r2SCAN + T-matrix and Boltzmann transport gives a substitutional Mg impurity at the Al site in sapphire (Al2O3) (charge -1, no free-carrier scattering, 1e20 defects/cm³, averaged over directions) (remark: this method missed its lab check on dopants that give free carriers; the defect's scattering is probably a little low) a lattice thermal conductivity at 300 K with a boundary scattering length of 20 nm of 12.8 W/m-K, a lattice thermal conductivity at 300 K with a boundary scattering length of 100 nm of 21.6 W/m-K and a lattice thermal conductivity at 300 K with a boundary scattering length of 1000 nm of 32.2 W/m-K.
HSE gives a substitutional W impurity at the Li site in rhombohedral LiNbO3 (R3c) a distance between W and its nearest neighbor O in the -1 charge state of 2.10 Å and an off-center distance of the W dopant, charge state -1 of 0.41 Å.
HSE predicts that V_O near the m-HfO2(001)/a-SiO2 interface (4.6 Å into the amorphous SiO2 from interface 2, at a site bonded to 2 Si) (remark: one site in one model; shallow levels aren't counted) has a favoured charge state with the Fermi level at the valence band edge of monoclinic HfO2 of 2 e and a stable charge state for a Fermi level at the conduction band bottom of monoclinic HfO2 of 0.00 e.
rev-vdW-DF2 gives cyclo[CH(Si)CHCHCHCH] adsorbed on Si-terminated TiSi(210) (axes b < c < a) a shortest bond from adsorbate Si to surface Si of 2.46 Å, a shortest Si-Ti distance (adsorbate Si, surface Ti) of 2.47 Å, a shortest C-Ti distance (adsorbate C, surface Ti) of 2.63 Å, an adsorbate Si–C bond length of 1.99 Å and a largest C-C bond length inside the adsorbate of 1.48 Å.
RPBE predicts that Ir substituting for Al at the metastable form of the coincidence interface of IrAl(110) with O-terminated α-quartz SiO2(0001) (one antisite atom per 1.27 nm², matched at 10:6 surface cells, rotated by 0°, SiO2 strained by 1.4% and -0.6%) (remark: the same calculation in r2SCAN missed its lab check; an idealized interface, with no sites tried inside the SiO2; the partner has distorted; the clean interface may be only metastable; the conductor would break within itself first; the fracture surfaces are metastable; the bare oxygen-rich face may have a lower form) has a Rice–Wang ΔW per antisite atom segregated to the IrAl fracture surface (negative if embrittling) of -0.67 eV.
ωB97M-V//ωB97X-D3(BJ) gives the gas-phase ion-pair formation e⁻ + CH2ClBr → CHClBr⁺ + H⁻ + e⁻ (remark: not checked against measurements) a 0 K thermochemical threshold energy of 11.44 eV.
r²SCAN gives a substitutional Mg impurity at the Si site in NiSi (Pnma) (rich limits set by the pure elements or spontaneous vacancies, ignoring other compounds) (remark: not checked against measurements) a heat of solution of bulk magnesium at the Ni-rich limit of -0.40 eV and a heat of solution of bulk magnesium at the Si-rich limit of 0.55 eV.
HSE06 on r2SCAN+rVV10 geometries gives polar orthorhombic Hf0.5Zr0.5O2 (space group 29) with cation-site Dy at 12.5% and compensating O vacancies on 3.12% of the O sublattice (stress-free, one quasi-random Hf14Zr14Dy4O62 cell) (remark: not checked against measurements; 4f levels left out) a theoretical E_g (counting any defect levels) of 5.30 eV.
PBE0-D3(BJ) predicts that the gas-phase reaction Hf(NMe2)3(OtBu) → Hf(NMe2)3(OH) + Me2C=CH2 (remark: not checked against measurements) has a one-step activation enthalpy at 298 K of 249.1 kJ/mol and a molar entropy of activation for one step at 298 K and 1 bar of 0 J/(mol K).
rev-vdW-DF2 gives Al(CH3CH(CH2)CH3)Cl2 adsorbate on Al3Sc(111) with mixed Al/Sc termination a maximum Al–Cl bond distance in the adsorbate of 2.45 Å.
rev-vdW-DF2 predicts that the reaction CH3C(C)CH* → CH3CC* + CH* on Al-terminated RuAl(100) (remark: this method missed its lab check) has an energy barrier for the surface reaction from the adsorbed initial state of 1.71 eV.
r²SCAN gives wurtzite GaN with B on 8.33% of the cation sites ((0001) film at +3% biaxial strain, one quasi-random Ga44B4N48 cell, uniform polarization reversal through the layered hexagonal structure) a spontaneous polarisation along c, taken as half the switched charge of 127.5 μC/cm2.
r²SCAN predicts that B2 MgAu (Pm-3m) (remark: not checked against measurements) has an EPC constant λ of 0.393, an electron–phonon transport coupling parameter of 0.430 and an ω_log of 8.11 meV.
r2SCAN+rVV10//rev-vdW-DF2 gives the bond scission of adsorbed BH2F that gives BHF* and H* on tungsten (110) (remark: not checked against measurements) a surface reaction energy ΔE, each adsorbate in its own cell of -0.49 eV.
HSE06 + Boltzmann transport with a constant relaxation time predicts that ScCuGe (P-62m) (r2SCAN structure) (remark: the same calculation in r2SCAN missed its lab check on Hall coefficients for a constant mean free path; the mean Hall coefficient's sign depends on the scattering that is assumed; so anisotropic that a polycrystal's value can lie far from the mean) has an ordinary R_H at 295 K (H ∥ a, low-field limit, negative if electron-like) of -15.8 ×10⁻¹⁰ m³/C, an ordinary Hall coefficient R_0 in the low-field limit (T = 295 K, H ∥ c, negative for electrons) of 64.2 ×10⁻¹⁰ m³/C and a direction-averaged ordinary low-field Hall coefficient R_H at 295 K (negative for electrons) of 10.9 ×10⁻¹⁰ m³/C.
TASK gives interstitial carbon near the 4H-SiC(11-20)/SiO2 interface (0.9 Å into the amorphous SiO2 from interface 1, bonded to 1 C + 2 Si at charge +2, bonded to 1 C + 2 Si at charge -2) (remark: one site in one model; one charge is only metastable; its depth differs with its charge; the same calculation in HSE06 missed its lab check) a trap energy E_T − E_V for the +2/+1 transition, with E_V of 4H-SiC of -0.01 eV.
ωB97M-V//ωB97X-D3(BJ) predicts that the gas-phase dissociation dmap⁺ (rearranged) → (CH3)2NCH2CHCH3 + O⁺ (parent molecule: 1-dimethylamino-2-propoxyl radical) (remark: not checked against measurements; unsure, as CCSD(T) disagrees) has an energy of dissociation at 0 K of 13.09 eV.
HSE06 (partly with r2SCAN force constants) + T-matrix and Boltzmann transport predicts that interstitial Ni in cubic AlAs (neutral) (remark: the same calculation in r2SCAN missed its lab check; rough, as an atom is too loosely held to be harmonic) has a lattice contribution to the thermal conductivity at 300 K with 1 × 10¹⁷ defects per cm³ of 99.8 W/m-K, a κ_lat(300 K) at a defect concentration of 1×10¹⁸ cm⁻³ of 97.0 W/m-K, a phononic thermal conductivity at 300 K with 1 × 10¹⁹ defects per cubic centimetre of 78.2 W/m-K, a phononic thermal conductivity at 300 K with 1 × 10²⁰ defects per cubic centimeter of 37.3 W/m-K and a κ_ph (T = 300 K, n_def = 1 × 10²¹ cm⁻³) of 14.1 W/m-K.
rev-vdW-DF2//r2SCAN+rVV10 gives the etch step (*O)HfF3 + HCl(g) → *OH + HfClF3(g) (HCl breaking the last Hf-O back bond; once the site has reacted with 2 HF; Hf in place of the reacting Si atom; the site also has a dative bond to *OH) on (101) surface of α-cristobalite SiO2 with a single-silanol density of 4.9 nm⁻² (1.63 nm² cell) (remark: not checked against measurements; the reference surface relaxed to a lower form) a reactant adsorption energy (negative if bound) of -0.29 eV, an E_rxn (non-interacting products minus non-interacting reactants) of 0.88 eV and a ΔE_r for the most favorable site identified (isolated reactants → isolated products) of 0.79 eV.
ωB97M-V without VV10//ωB97X-D3(BJ) gives gaseous SiO (name: silicon monoxide) (remark: not checked against measurements) an α_iso (static, electronic) of 4.35 Å3.
r2SCAN-D4//ωB97X-D3(BJ) gives the gas-phase dissociative electron attachment e⁻ + SnH3(NEt2) → SnH2(NEt2) + H⁻ (remark: not checked against measurements) a 0 K thermochemical threshold energy of 2.13 eV.
ωB97M-V//ωB97X-D3(BJ) predicts that gaseous SiBr2 (name: dibromosilylene) has a vertical IE of 9.67 eV and an adiabatic ionization energy of 9.28 eV.
r2SCAN+rVV10 gives Ga-substituted wurtzite AlN (83.3% cation-site substitution) (stress-free, one quasi-random Ga40Al8N48 cell) a Q_Bader(Ga), mean of 1.67 e, a Q_Bader(Al), mean of 2.50 e and a Q_Bader(N), mean of -1.81 e.
r2SCAN+rVV10 gives methoxo(methyl)bis(methylcyclopentadienyl)hafnium adsorbed on a full inhibitor layer of ethanol (bound by EtOH → C2H5O* + ½ H2; 4.7 per nm²) on bare copper(111) (1.48 nm² cell) a shortest distance from the molecule's Hf to an inhibitor's H of 3.26 Å, a height of the precursor Hf atom above the topmost heavy atom of the undisturbed layer of 3.8 Å and a sum of the Bader net atomic charges over the adsorbed molecule of 0.00 e.
r²SCAN gives monoclinic (P21/c) ZrO2 with Gd on 12.5% of the cation sites, Ge on 6.25% of the cation sites and compensating vacancies on 3.12% of the O sites (stress-free, one quasi-random Zr26Gd4Ge2O62 cell) (remark: not checked against measurements) a mean optical dielectric constant of 4.65.
DFT-LDA predicts that (Zn, Sn)-codoped w-AlN with Zn on 25% and Sn on 25% of cation sites (stress-free, one quasi-random Al24Zn12Sn12N48 cell) (remark: the same calculation in r2SCAN+rVV10 missed its lab check) has a k_t^2 of 5.4 %.
ωB97M-V//ωB97X-D3(BJ) predicts that the gas-phase dissociative ionization e⁻ + VEtCl3 → VEtCl2⁺ + Cl + 2 e⁻ (remark: not checked against measurements) has a 0 K thermochemical threshold energy of 11.52 eV.
PBE0-D3(BJ) gives gaseous GaMe2(O2CH) a dipole moment of 0.44 D, an energy of the highest occupied molecular orbital of -8.00 eV, a theoretical HOMO/LUMO gap, ΔE_H-L of 7.72 eV, a zero-point vibrational energy of 252.0 kJ/mol, a S°(298 K) of 383 J/(mol K) and a harmonic frequency of the strongest IR band of 1632 cm^-1.
PBEsol on r2SCAN+rVV10 geometries gives a 180° domain wall on the (010) plane of Pca2_1 Hf0.982Si0.018O2 (with the tetragonal pattern reversed and the polar layers in register, which is locally Pbca, one random arrangement of 168 sites) (remark: not checked against measurements) a domain wall formation energy per unit area of -27 mJ/m².
HSE06 (relaxed in HSE06) predicts that the Cl dopant at the O site of amorphous Ga-Zn-O with cation ratio Ga:Zn = 1:5 (at an O site originally bonded to Ga at 1.80 Å, Ga at 1.82 Å, Zn at 1.96 Å) (remark: a learned potential made the glass; not checked against measurements; one site in one model; the ion has left its site, so it's more like an interstitial near a neutral vacancy; includes a lasting rearrangement of the glass) has a (+1/-1) charge transition level below the CBM of 0.19 eV.
transition-state theory on r2SCAN+rVV10 predicts that the reaction [C5H7O2]* + Mo(NtBu)2(NMe2)2 → NMe2* + [C5H7O2]Mo(NtBu)2(NMe2)* (Mo(NtBu)2(NMe2)2 = bis(tert-butylimido)bis(dimethylamido)molybdenum) at a full inhibitor layer of acetylacetone (enol) (bound by Hacac → C5H7O2* + ½ H2; 3.3 per nm²) on bare Mo(110) (1.54 nm² cell, gas at 10 Pa) (remark: not checked against measurements; from a constrained structure, not a true saddle; with estimated vibrations) has a k_B T² d ln k/dT for the reaction from the adsorbed state at 250 °C of 4.29 eV, a log10 of the attempt frequency for reaction from the adsorbed state in s⁻¹ at 250 °C of 9.5, a common logarithm of the forward reaction rate coefficient (per second, from the adsorbed state) at 250 °C of -31.8 and a decadic logarithm of the reaction probability per incident molecule at 250 °C of -45.0.
CCSD(T)//ωB97X-D3(BJ) gives the gas-phase DEA reaction C2H3Cl + e⁻ → CH2CCl + H⁻ (parent molecule: chloroethylene) (remark: not checked against measurements) a 0 K thermochemical threshold energy of 3.90 eV.